crystal  symmetry  case  method  remark  net spin moment [Bohr magnetons per atom]  measured
chromium trifluoride  R-3c  +3.6% biaxial strain in the (0001) plane  PBE  -  0.8  -
RhCo3  Cmmm  +0.8% biaxial strain in the (010) plane  revPBE  -  1.5  -
Pt5CoAl6  Cmmm  -  PBE  -  0.1  -
CuAg2Co  P2/m  +1.6% biaxial strain in the (010) plane  PBEsol  -  0.4  -
CrHf4N5  I4/m  -3% biaxial strain in the (001) plane, other dimensions held  PBEsol  -  0.2  -
CdGeFe2O5  P2_1/m  -  PBE+U  -  0.0  -
ReNiCa2O6  I4/m  -  r²SCAN  -  0.3  -
AlFeLi2O4  Pc  -  r²SCAN  -  0.6  -
FeNbSe4  P-6m2  -  r²SCAN  -  0.3  -
NiFeSiO4  Pnma  -  PBE+U  -  0.0  -
molybdenum(IV) sulfide  Pa-3  at 1.5 GPa  rev-vdW-DF2  -  0.4  -
ScMn6Sn6  P6/mmm  spins alternating (10-11) planes  PBE  -  0.0  -
CeRhCd2In3  P-4m2  -  PBEsol  -  0.1  -
MoBaP2O8  P-3m1  -  PBE  -  0.2  -
Ni2CdBr6  -  2D form, -2% uniaxial strain in its plane, at right angles to a shortest lattice vector  LDA  -  0.4  -
CoFeB  Fmmm  +1.5% shear strain between [010] and [100]  PBEsol  -  0.9  -
NiBrI  R3m  -1% biaxial strain in the (0001) plane  LDA  -  0.0  -
BiCuTi  P6_3/mmc  -  PBE  -  0.3  -
BiMnSbS4  -  2D form  PBE  -  0.7  -
bcc cobalt metal  -  -  rSCAN  -  2.0  saturation moment per atom = 1.41 μB (bcc)
NiCo6Fe7  P2/m  -  revPBE  -  2.2  -
NiCoRu  C2/m  +3% uniaxial strain along [010]  PBEsol  doubtful: two programs disagree under PBEsol  0.5  -
MnO2  P42nm  at 4 GPa  PBE  -  0.0  -
ZnAg4V3O8  C2/m  -  PBE+U  -  0.1  -
Fe6Mg2Ca2O13  Pm  -  r²SCAN  -  0.4  -
manganese monosulfide  Fm-3m  at 2 GPa  LDA  -  1.9  -
NiPtCoMn  Pmm2  +1% biaxial strain in the (100) plane, other dimensions held  TPSS  -  1.6  -
Al4Cu3Ti7  P4mm  -3% biaxial strain in the (001) plane, other dimensions held  PBE  -  0.0  -
BaCoOSe  Cmcm  -  PBEsol  -  0.7  -
SbFeO2F2  C2/c  at 4 GPa  r²SCAN  -  0.0  -
FeZnO2  P4/mmm  -  r²SCAN  -  0.9  -
V6Co6B  Fd-3m  -  PBE  -  0.0  -